Calculated properties

Compound & System & Functional & Remark & Standard Gibbs energy difference (products − reactants) at 25 °C [kJ mol⁻¹] \\
\hline
the aqueous conversion of [TaO(C2H4NO2)2(OH)2]⁻ (pentagonal bipyramidal, singlet, ligand bound by 2 amine N and 2 carboxyl O) to [TaO(C2H4NO2)(C2H5NO2)(OH)3]⁻ (octahedral, singlet, ligand bound by 1 amine N and 1 carboxyl O, protonated at amine N) & balanced by liquid water; ligand, in any protonation state: glycinate & ωB97M-V/SMD//B3LYP-D4 with no outer waters & not checked against measurements & 24.0 \\
the aqueous conversion of [Sn(C2O4)2(H2O)2] (octahedral, singlet, ligand bound by 4 carboxyl O) to [Sn(C2HO4)(C2O4)(OH)(H2O)2] (octahedral, singlet, ligand bound by 3 carboxyl O, protonated at carboxyl O) & balanced by liquid water; ligand, in any protonation state: oxalate & ωB97M-V/SMD//B3LYP-D4 with 12 explicit outer waters and a learned potential's vibrations & not checked against measurements; unsure by about 10 kJ/mol & 15.0 \\
aqueous conversion of [As(C2O4)(OH)2]⁻ (seesaw, singlet, ligand bound by 2 carboxyl O) to [AsO(C2O4)]⁻ (trigonal pyramidal, singlet, ligand bound by 2 carboxyl O) & balanced by liquid water; ligand, in any protonation state: oxalate & r²SCAN-D4/SMD//B3LYP-D4 with no outer waters & not checked against measurements & 11.8 \\
the aqueous conversion of [Hf(C6H4O2)2(OH)2]²⁻ (distorted octahedral, singlet, ligand bound by 4 phenolic O) to [Hf(C6H4O2)(C6H5O2)(OH)3]²⁻ (octahedral, singlet, ligand bound by 3 phenolic O, protonated at phenolic O) & balanced by liquid water; ligand, in any protonation state: catecholate & LC-ωPBE-D3(BJ)/SMD//B3LYP-D4 with no outer waters & not checked against measurements & 19.2 \\
aqueous conversion of [Cu(C6H6NO6)(H2O)2]⁻ (octahedral, doublet, ligand bound by 1 amine N and 3 carboxyl O) to [Cu(C6H6NO6)(H2O)2]⁻ (square pyramidal, doublet, ligand bound by 1 amine N and 2 carboxyl O) & ligand, in any protonation state: nitrilotriacetate & r²SCAN-D4/SMD//B3LYP-D4 with no outer waters & not checked against measurements & 10.3 \\
the aqueous conversion of [Ce(C4H4O6)(OH)(H2O)5] (distorted pentagonal bipyramidal, doublet, ligand bound by 1 carboxyl O, protonated at alcohol O ×2) to [Ce(C4H4O6)(OH)(H2O)3] (pentagonal bipyramidal, doublet, ligand bound by 1 alcohol OH and 2 carboxyl O, protonated at alcohol O and coordinated alcohol O) & balanced by liquid water; ligand, in any protonation state: L-tartrate & PBE0-D3(BJ)/SMD//B3LYP-D4 with no outer waters & not checked against measurements & -4.2 \\
aqueous conversion of [Cd(C2H4NO2)2(H2O)2] (distorted octahedral, singlet, ligand bound by 2 amine N and 2 carboxyl O) to [Cd(C2H4NO2)2(H2O)] (trigonal bipyramidal, singlet, ligand bound by 2 amine N and 2 carboxyl O) & balanced by liquid water; ligand, in any protonation state: glycinate & LC-ωPBE-D3(BJ)/SMD//B3LYP-D4 with no outer waters & not checked against measurements & -0.8 \\
aqueous conversion of [Ru(C6H4O2)2(OH)(H2O)]²⁻ (octahedral, doublet, ligand bound by 4 phenolic O) to [Ru(C6H4O2)2(OH)]²⁻ (square pyramidal, quartet, ligand bound by 4 phenolic O) & balanced by liquid water; ligand, in any protonation state: catecholate & ωB97M-V/SMD//B3LYP-D4 with no outer waters & not checked against measurements & 65.1 \\
aqueous conversion of [Sr(SO4)(OH)(H2O)5]⁻ (capped trigonal prismatic, singlet, ligand bound by 1 sulfuryl O) to [Sr(SO4)(OH)(H2O)3]⁻ (trigonal prismatic, singlet, ligand bound by 2 sulfuryl O) & balanced by liquid water; ligand, in any protonation state: sulfate & r²SCAN-D4/SMD//B3LYP-D4 with no outer waters & not checked against measurements & 12.5 \\
the aqueous conversion of [Te(C2HO4)(OH)3] (seesaw, singlet, ligand bound by 1 carboxyl O, protonated at carboxyl O) to [Te(C2O4)(OH)2(H2O)] (square pyramidal, singlet, ligand bound by 2 carboxyl O) & balanced by liquid water; ligand, in any protonation state: oxalate & LC-ωPBE-D3(BJ)/SMD//B3LYP-D4 with no outer waters & not checked against measurements & 9.5 \\
aqueous conversion of [Sb(C6H4O7)(H2O)2]⁻ (square pyramidal, singlet, ligand bound by 1 alcohol O and 2 carboxyl O) to [Sb(C6H5O7)(OH)(H2O)]⁻ (square pyramidal, singlet, ligand bound by 1 alcohol O and 2 carboxyl O, protonated at carboxyl O) & balanced by liquid water; ligand, in any protonation state: citrate & ωB97M-V/SMD//B3LYP-D4 with 12 explicit outer waters and a learned potential's vibrations & not checked against measurements; unsure by about 10 kJ/mol & 2.0 \\
aqueous conversion of [Hf(C6H6NO6)(OH)(H2O)3] (dodecahedral, singlet, ligand bound by 1 amine N and 3 carboxyl O) to [Hf(C6H6NO6)(OH)(H2O)] (octahedral, singlet, ligand bound by 1 amine N and 3 carboxyl O) & balanced by liquid water; ligand, in any protonation state: nitrilotriacetate & r²SCAN-D4/SMD//B3LYP-D4 with no outer waters & not checked against measurements & 22.5 \\
aqueous conversion of [Ru(C10H12N2O8)(H2O)]²⁻ (octahedral, singlet, ligand bound by 2 amine N and 3 carboxyl O) to [Ru(C10H12N2O8)]²⁻ (octahedral, singlet, ligand bound by 2 amine N and 4 carboxyl O) & balanced by liquid water; ligand, in any protonation state: ethylenediaminetetraacetate & ωB97M-V/SMD//B3LYP-D4 with 12 explicit outer waters and a learned potential's vibrations & not checked against measurements; unsure by about 10 kJ/mol & 28.0 \\
aqueous conversion of [Ga(C5H7NO4)(H2O)3]⁺ (octahedral, singlet, ligand bound by 1 amine N and 2 carboxyl O) to [Ga(C5H8NO4)(OH)(H2O)3]⁺ (octahedral, singlet, ligand bound by 1 amine N and 1 carboxyl O, protonated at carboxyl O) & balanced by liquid water; ligand, in any protonation state: L-glutamate & LC-ωPBE-D3(BJ)/SMD//B3LYP-D4 with no outer waters & not checked against measurements & 8.3 \\
aqueous conversion of [Mn(C2H5NO2)(OH)(H2O)4]²⁺ (octahedral, quintet, ligand bound by 1 carboxyl O, protonated at amine N) to [Mn(C2H5NO2)(OH)(H2O)3]²⁺ (octahedral, quintet, ligand bound by 2 carboxyl O, protonated at amine N) & balanced by liquid water; ligand, in any protonation state: glycinate & LC-ωPBE-D3(BJ)/SMD//B3LYP-D4 with no outer waters & not checked against measurements & 14.7 \\
aqueous conversion of [Hf(C2H4NO2)(OH)2(H2O)3]⁺ (pentagonal bipyramidal, singlet, ligand bound by 1 amine N and 1 carboxyl O) to [Hf(C2H5NO2)(OH)3(H2O)]⁺ (octahedral, singlet, ligand bound by 2 carboxyl O, protonated at amine N) & balanced by liquid water; ligand, in any protonation state: glycinate & r²SCAN-D4/SMD//B3LYP-D4 with no outer waters & not checked against measurements & 1.0 \\